Computed values

GFN1-xTB (tight binding) predicts that B2NP in P-4m2, tetragonal has an elastic modulus C13 of 137.3 GPa, an elastic modulus C33 of 456.4 GPa, an elastic modulus C44 of 216.5 GPa, a VRH Poisson's ratio of 0.186, a Vickers hardness predicted by an empirical model of 28.93 GPa and a polycrystalline longitudinal sound velocity of 12.55 km s⁻¹.